DFT results

Calculations on CaTh2S3 (space group I4/mmm) with r2SCAN+rVV10 yield a total magnetic moment per atom of 0.0 μ_B/atom.
With DFT-PBEsol, we obtain for YMg2Ru2 (space group I4/mmm) a total magnetic moment per atom of 0.0 μ_B/atom.
With DFT-r2SCAN, we obtain for HgMg$_2$ (space group Pmma) a total magnetic moment per atom of 0.0 μ_B/atom.
Calculations on Pb$_4$NaRb$_3$O$_6$ (space group R3) with DFT-r2SCAN yield a total magnetic moment per atom of 0.0 μ_B/atom.
With r2SCAN+rVV10, we obtain for GaCuMg (space group Pnma) a total magnetic moment per atom of 0.0 μ_B/atom.
Calculations on AlCu$_4$Ca (space group Cmmm) with BEEF-vdW yield a total magnetic moment per atom of 0.0 μ_B/atom.
Calculations on Be$_6$NbO$_{10}$B (space group P2) with DFT-r2SCAN yield a total magnetic moment per atom of 0.0 μ_B/atom.
With r2SCAN+rVV10, we obtain for K2MgSnTe4 (space group I-42m) a total magnetic moment per atom of 0.0 μ_B/atom.
With DFT-PBEsol, we obtain for Al$_4$CuLaGe$_2$ (space group P4/mmm) a total magnetic moment per atom of 0.0 μ_B/atom.
Calculations on LiScC$_2$N$_4$ (space group C2/m) with DFT-PBEsol yield a total magnetic moment per atom of 0.0 μ_B/atom.
With DFT-r2SCAN, we obtain for Cu$_3$ZrSi$_2$ (space group P4/nmm) a total magnetic moment per atom of 0.0 μ_B/atom.
With DFT-r2SCAN, we obtain for LiCaFeN2 (space group C2/m) a total magnetic moment per atom of 0.0 μ_B/atom.
Calculations on V$_2$Hf (space group I4$_1$/amd) with DFT-r2SCAN yield a total magnetic moment per atom of 0.0 μ_B/atom.
With DFT-PBEsol, we obtain for Co$_2$CaGe$_2$ (space group I4/mmm) a total magnetic moment per atom of 0.0 μ_B/atom.
With r2SCAN+rVV10, we obtain for BeBa$_2$Si$_3$ (space group Imm2) a total magnetic moment per atom of 0.0 μ_B/atom.
With DFT-r2SCAN, we obtain for ZnCuRa$_2$ (space group R3m) a total magnetic moment per atom of 0.0 μ_B/atom.
Calculations on ZrMg$_2$ (space group P$\bar{3}$m1) with DFT-r2SCAN yield a total magnetic moment per atom of 0.0 μ_B/atom.
Calculations on Pt$_2$Ca$_2$Ge (space group C2/c) with DFT-r2SCAN yield a total magnetic moment per atom of 0.0 μ_B/atom.
Calculations on ordered Zr$_{0.75}$Ti$_{0.25}$N (space group R$\bar{3}$m) with DFT-r2SCAN yield a total magnetic moment per atom of 0.0 μ_B/atom.
Calculations on SrTiO$_3$ (strontium titanium trioxide) (space group R$\bar{3}$c) with DFT-HSE06 yield a total magnetic moment per atom of 0.0 μ_B/atom.
With DFT-r2SCAN, we obtain for triclinic CaGe$_2$O$_5$ a total magnetic moment per atom of 0.0 μ_B/atom.
Calculations on HfNaF$_5$ (space group C2/c) with DFT-r2SCAN yield a total magnetic moment per atom of 0.0 μ_B/atom.
Calculations on TaIn$_2$Se$_2$ (space group R3m) with rev-vdW-DF2 yield a total magnetic moment per atom of 0.0 μ_B/atom.
With DFT-r2SCAN, we obtain for CuCsHF$_5$ (space group Ama2) a total magnetic moment per atom of 0.0 μ_B/atom.
Calculations on BaH2 (space group P63/mmc) with r2SCAN+rVV10 yield a total magnetic moment per atom of 0.0 μ_B/atom.
Calculations on GaMo$_3$Sc$_2$Si$_3$ (space group P$\bar{1}$) with DFT-r2SCAN yield a total magnetic moment per atom of 0.0 μ_B/atom.
Calculations on ReMo (space group Pm$\bar{3}$m) with DFT-r2SCAN yield a total magnetic moment per atom of 0.0 μ_B/atom.
With DFT-r2SCAN, we obtain for NaPdH3 (space group Pm-3m) a total magnetic moment per atom of 0.0 μ_B/atom.
Calculations on zinc metasilicate ilmenite with DFT-r2SCAN yield a total magnetic moment per atom of 0.0 μ_B/atom.
With DFT-r2SCAN, we obtain for AlPO$_4$ (aluminium orthophosphate) (space group P2$_1$) a total magnetic moment per atom of 0.0 μ_B/atom.
Calculations on BeI2Cl4 (space group P-4) with rev-vdW-DF2 yield a total magnetic moment per atom of 0.0 μ_B/atom.
Calculations on SnLiRbO$_2$ (space group C2/m) with rev-vdW-DF2 yield a total magnetic moment per atom of 0.0 μ_B/atom.